How well do first-principles methods describe TaBe2 (Fd-3m)?

Density: calculated: PBE 9.53 g/cm³; r2SCAN-L 9.59 g/cm³; PBEsol 9.74 g/cm³; r2SCAN 9.59 g/cm³; r2SCAN+rVV10 9.63 g/cm³ | lab: 9.577 g/cm³ (X-ray density); 8.95 g/cm³; 9.79 g/cm³ (powder, pycnometry)
Lattice constant a: calculated: r2SCAN 6.508 Å; PBEsol 6.473 Å | lab: 6.507 Å (C15); 6.51 Å (MgCu2 type)